Simulation summary

the rubidium potassium niobium fluoride RbKNbF₆ (P3̄1c) was studied in r²SCAN shifted to the HSE06 gap, where its long-wavelength refractive index equals 1.43, its high-frequency relative permittivity equals 2.05, its RI at 589 nm equals 1.44, its birefringence Δn at long wavelengths equals 0.015, its birefringence Δn at 589 nm equals 0.016 and its E_onset (direct absorption, α = 1/μm) equals 6.88 eV.
Within r²SCAN+U+rVV10 shifted to the HSE06 gap, Suzuki-type MnNa₆Br₈ is found to have a long-wavelength refractive index of 1.72, a high-frequency relative permittivity of 2.96, a RI at 589 nm of 1.75, a constringence of 35, an E_onset (direct absorption, α = 1/μm) of 5.50 eV and a calculated absorption onset relative to the band gap of 0.69 eV.
UB₁₂H₁₂ (P31c) was studied in r²SCAN shifted to the HSE06 gap, where its long-wavelength refractive index equals 2.21, its high-frequency relative permittivity equals 4.89, its RI at 589 nm equals 1.84, its birefringence Δn at long wavelengths equals 0.009, its birefringence Δn at 589 nm equals 0.633 and its E_onset (direct absorption, α = 1/μm) equals 1.57 eV.
Within r²SCAN+U shifted to the HSE06 gap, Ca₂MgCr₂O₈·2H₂O (P1̄) is found to have a long-wavelength refractive index of 1.90, a high-frequency relative permittivity of 3.60, a RI at 589 nm of 1.96, a birefringence Δn at long wavelengths of 0.101, a birefringence Δn at 589 nm of 0.125 and an E_onset (direct absorption, α = 1/μm) of 2.45 eV.
Within r²SCAN+rVV10 shifted to the HSE06 gap, the magnesium gallium aluminum telluride MgGaAlTe₄ (I4̄) is found to have a long-wavelength refractive index of 2.68, a high-frequency relative permittivity of 7.17, a RI at 589 nm of 2.98, a birefringence Δn at long wavelengths of 0.026, a birefringence Δn at 589 nm of 0.060 and an E_onset (direct absorption, α = 1/μm) of 2.59 eV.
ReC₂O₂I₂ (R3̄) was studied in r²SCAN+rVV10 shifted to the HSE06 gap, where its long-wavelength refractive index equals 2.30, its high-frequency relative permittivity equals 5.28, its RI at 589 nm equals 2.80, its birefringence Δn at long wavelengths equals 0.075, its birefringence Δn at 589 nm equals 0.914 and its E_onset (direct absorption, α = 1/μm) equals 1.94 eV.
xenotime ErPO₄ was studied in r²SCAN shifted to the HSE06 gap, where its long-wavelength refractive index equals 1.73, its high-frequency relative permittivity equals 3.00, its RI at 589 nm equals 1.75, its birefringence Δn at long wavelengths equals 0.070, its birefringence Δn at 589 nm equals 0.072 and its constringence equals 76. Experiment gives it a refractive index of 1.852 (at 589 nm, along c).
the rubidium sodium manganese chloride RbNaMnCl₆ (P312) was studied in r²SCAN+U+rVV10 shifted to the HSE06 gap, where its long-wavelength refractive index equals 1.82, its high-frequency relative permittivity equals 3.30, its RI at 589 nm equals 1.97, its birefringence Δn at long wavelengths equals 0.010, its birefringence Δn at 589 nm equals 0.022 and its E_onset (direct absorption, α = 1/μm) equals 2.49 eV.
YCl2F (Immm) was studied in r²SCAN+rVV10 shifted to the HSE06 gap, where its long-wavelength refractive index equals 1.68, its high-frequency relative permittivity equals 2.84, its RI at 589 nm equals 1.71, its birefringence Δn at long wavelengths equals 0.158, its birefringence Δn at 589 nm equals 0.172 and its constringence equals 44.
the cesium rubidium lead antimonide CsRbPb₂Sb₂ (P3m1) was studied in r²SCAN+rVV10 shifted to the HSE06 gap, where its long-wavelength refractive index equals 3.43, its high-frequency relative permittivity equals 11.8, its RI at 589 nm equals 3.74, its birefringence Δn at long wavelengths equals 0.557, its birefringence Δn at 589 nm equals 1.238 and its E_onset (direct absorption, α = 1/μm) equals 0.83 eV.
C₂H₈AuClN₄S₂ (C2/c) was studied in r²SCAN+rVV10 shifted to the HSE06 gap, where its long-wavelength refractive index equals 1.92, its high-frequency relative permittivity equals 3.69, its RI at 589 nm equals 1.98, its birefringence Δn at long wavelengths equals 0.281, its birefringence Δn at 589 nm equals 0.321 and its constringence equals 19.
Within r²SCAN+rVV10 shifted to the HSE06 gap, C11H15BO3 (P-1) is found to have a long-wavelength refractive index of 1.70, a high-frequency relative permittivity of 2.90, a RI at 589 nm of 1.75, a birefringence Δn at long wavelengths of 0.358, a birefringence Δn at 589 nm of 0.417 and a constringence of 21.